Computed values

We ran r²SCAN on tetragonal LiMn2RhPt2 (No. 123) and found that its enthalpy of formation is -0.4 eV per atom.